Simulation summary

We ran diffusion Monte Carlo on cohesion (with LDA's fixed nodes) on Cs2B12I12 (R-3) and found that its cohesive energy by diffusion Monte Carlo is 3.96 eV per atom. We ran DFT (r2SCAN) on TmNiAl2 (Cmcm) and found that its bulk modulus is 104 GPa. We ran DFT (r2SCAN) on NaNi4H8 (C2/m) and found that its energy of formation is -0.1 eV per atom. We ran DFT (r2SCAN) on OsSbTe (P21/c) and found that its density is 10.82 g/cm³, its energy above competing phases is -2 meV/atom and its cohesive energy is 4.44 eV/atom. Measurements on OsSbTe (P21/c) find a density of 10.96 g/cm³ (arsenopyrite type, 298 K, X-ray density). When the (01-15) surface of ZrTi3C2 (R-3m) is calculated with DFT (r2SCAN), the surface energy is 2.4 J/m². When Ti2TaGe2 (P4/mbm) is calculated with DFT (r2SCAN), the shear modulus is 98 GPa and the Young's modulus is 244 GPa. When D03-ordered triiron aluminide is calculated with r²SCAN+DMFT at 600 K with a fixed double counting, the magnetic ions' share of the states at the poorer edge of the gap by DMFT, taken as 0 if there is no gap or a wide band sets it is 0.00 %. We ran DFT (r2SCAN) on Ti6O (0001) (P-31c) and found that its work function is 4.3 eV. We ran DFT (r2SCAN) on SrGa2S4 (Cccm) and found that its energy of formation is -1.4 eV per atom. We ran r²SCAN+rVV10 on TmNiI (P-3m1) (remark: 4f moments left out; the magnetic order is undecided) and found that its largest atomic moment is 0.14 μB, its magnetisation is 0.02 T, its size of the spin polarisation at Fermi level is 66 % and its lead of parallel spins over the best other order is 0.0 meV per magnetic atom. We ran r²SCAN+U on LiV4O5F7 (P1) and found that its theoretical least direct gap is 0.79 eV. When Zr3TaSi2 (100) (Fmm2) is calculated with DFT (r2SCAN), the work function is 4.3 eV. We ran hybrid DFT (HSE06) on NaYZn2F8 (I422) and found that its theoretical band gap is 7.1 eV. We ran DFT (PBEsol) on Co3Al2Si (P4/mmm) and found that its net moment is 0.2 μB per atom. We ran r²SCAN+U on Li3FeAl2O6 (C2/m) and found that its shear modulus is 99 GPa and its Young's modulus is 242 GPa. We ran DFT (r2SCAN) on Mg3WN4 (I4/mmm) and found that its density is 6.56 g/cm³, its energy above competing phases is 188 meV/atom, its cohesive energy is 4.92 eV/atom and its states at Fermi level is 0.10 per eV per atom. When YMg2Fe9 (R-3m) is calculated with DFT (r2SCAN), the shear modulus is 63 GPa and the Young's modulus is 156 GPa. When Ti3AlO (001) (Cmcm) is calculated with DFT (r2SCAN), the surface energy is 1.9 J/m². When the (100) surface of Sm3Co2Ge4 (C2/m) is calculated with DFT (r2SCAN), the work function is 2.8 eV. When iron germanide (110) (C2/m) is calculated with DFT (r2SCAN), the surface energy is 1.3 J/m². We ran r²SCAN+rVV10 on LaMg2Ni (100) (Cmcm) (no spin) and found that its surface energy is 1.1 J/m². When InAlO3 (P6_3/mmc) is calculated with hybrid DFT (HSE06), the theoretical least direct gap is 4.39 eV. We ran the RPA on formation and cohesion (on r²SCAN's orbitals) on Sc2IrGe2 (C2/m) and found that its cohesive energy by the RPA is 5.46 eV per atom and its formation energy by the RPA is -0.893 eV per atom. When Ba2BiTaO6 (C2/m) is calculated with DFT (r2SCAN), the volume is 16 Å³ per atom. We ran DFT (r2SCAN) on cubic Rb2KInF6 and found that its shear modulus is 14 GPa and its Young's modulus is 38 GPa. We ran DD-r²SCANH with spin-orbit coupling on Ra2GaSbS5 (Pnma) and found that its theoretical band gap is 3.7 eV. We ran DFT (r2SCAN) on La15Ni8O32 (Cm) and found that its density is 6.89 g/cm³, its energy above competing phases is 20 meV/atom, its cohesive energy is 6.29 eV/atom and its states at Fermi level is 0.05 per eV per atom. We ran DFT (r2SCAN) on CaGe3 (I4/mmm) and found that its bulk modulus is 55 GPa. We ran hybrid DFT (HSE06) on Dy3CrS6 (Pnnm) (remark: 4f levels left out) and found that its theoretical band gap is 1.1 eV. When alpha-arsenic(III) telluride is calculated with G0W0@r²SCAN (with r²SCAN's spin-orbit coupling added), the theoretical least direct gap by G0W0 with spin-orbit coupling is 0.69 eV and the theoretical excess of the least direct gap over the band gap by G0W0 with spin-orbit coupling is 0.08 eV. When Ta2Mo3 (I4/mmm) is calculated with DFT (r2SCAN), the density is 13.13 g/cm³, the energy above competing phases is -4 meV/atom, the cohesive energy is 6.76 eV/atom and the states at Fermi level is 0.55 per eV per atom. When Ba3S4I2 (C2/c) is calculated with diffusion Monte Carlo on cohesion (with LDA's fixed nodes, against r²SCAN+rVV10), the correction by diffusion Monte Carlo to the cohesive energy is -0.18 eV per atom.